Calculated properties

Task: estimate the LAK on r2SCAN geometries result for an O atom (neighbours Ga at 1.82 Å (which has 4 O), In at 2.06 Å (6 O), In at 2.20 Å (4 O); 2.41 Å from the defect) at an O vacancy with one H 2.6 Å away (charge -1; as H on metal; the missing O was bonded to 3 In; the metals nearest to the vacant site are In at 1.5 Å, In at 2.0 Å, In at 2.3 Å, Ga at 3.1 Å and Zn at 3.2 Å) in a-In–Ga–Zn–O with cation ratio In:Ga:Zn = 2:3:1 (remark: such values missed their lab check; a learned potential made the glass; metals trap two of the electrons, and in HSE06 such forms are almost never as stable as charge +1).
Answer: ¹⁷O quadrupolar coupling constant C_Q 4.06 MHz and quadrupole asymmetry parameter η 0.56

Q: What does ωB97M-V//r2SCAN+rVV10 give for the reaction H2O(g) → OH* + H* (dissociative adsorption) at two atoms of one trimer (bare As and bare As) on clean GaAs (111)B substrate with the (2×2) surface structure (1.66 nm² cell) (remark: r2SCAN+rVV10 missed its lab check on barriers; other bonds change too)?
A: The reverse barrier height Eb,rev is 0.71 eV.

Q: What does harmonic transition-state theory on rev-vdW-DF2 give for the elementary step Al(C2H5)2(Cp)* -> Al(C2H5)2* + (Cp)* on the Al/Ir-terminated IrAl(110) slab (remark: this method missed its lab check on barriers; an adsorbate's ring lies on the surface, and has nearly left its metal)?
A: The log10(kf/s⁻¹) at 200 °C is 6.7, the log10(kf/s⁻¹) at 300 °C is 8.2 and the log10(kf/s⁻¹) at 400 °C is 9.2.

Q: What does PBEsol give for the band of the rock of CH3 bonded to Si (mixed with the antisymmetric Si-C stretch of CH3 bonded to Si; the 2nd highest in wavenumber of 3 such; 2 modes per cell) at the reacting site after the step O-H* + SiMe3(NMe2) → O-SiMe3* + HNMe2 on Si0.5Ge0.5(100) with OH at each dimer's Si site and H at its Ge site, arranged on alternate sides of the dimer row (1.2 nm² cell) (remark: one random arrangement of the alloy; the product may have lower forms)?
A: The mean harmonic wavenumber weighted by IR intensity is 744 cm⁻¹.

Q: What does ωB97M-V//ωB97X-D3(BJ) give for the gas-phase dissociation P(NEt2)2(OH)⁺ → P(NEt2)2 + OH⁺ (remark: not checked against measurements)?
A: The D(0 K) is 10.10 eV.

Task: estimate the result of a mean-field microkinetic model on rev-vdW-DF2 (worse than guessing on published processes) for Rh(acac)3-based thermal ALD of rhodium on rhodium (211) with O3 as the reactant gas (doses: 10 Pa for 2 s then 100 Pa for 10 s, with 5 s purges, acac: acetylacetonate) (remark: this model missed its lab check; every site acts as a step edge in the model; the model has no sink for the precursor's carbon, so any that stays limits growth; no sign that the precursor is stable; crowding rests on a rough rule; saturation is unsure, as dense layers rebuild the surface; rests on which adsorbates are assumed to crowd each other; the precursor may go on decomposing, so the real window may end far lower; the film may be impure).
Answer: maximum deposition temperature within the ALD window, scanned from 50 to 400 °C 400 °C

Task: estimate the r2SCAN+rVV10 result for an unsupported (01-12) slab of corundum-type α-Al2O3 (space group R-3c) containing 8 cation layers (indexed on a 4.8 × 4.8 × 13.0 Å cell, 2×2 cell, bare, doped with 1 La for Al per 97 Å² cell, dopants in the second cation layer) (remark: not checked against measurements).
Answer: solution energy (taking up hexagonal La2O3 and giving off corundum) 3.212 eV per La and change in the vacuum level difference across the slab relative to the undoped slab (surface closer to the dopants minus surface farther away) 0.17 eV

Q: What does LAK on r2SCAN geometries give for a Zn atom (bonded to 4 O; 3.32 Å from the defect) at interstitial H (charge +1; as a hydroxyl; nearest metals Zn at 2.4 Å, Ga at 2.5 Å, Ga at 2.8 Å, Ga at 2.8 Å and Ga at 2.9 Å) in amorphous Ga-Zn oxide (Ga:Zn = 2:1) (remark: such values missed their lab check; a learned potential made the glass; includes a lasting rearrangement of the glass)?
A: The QCC C_Q for Zn-67 is -17.8 MHz.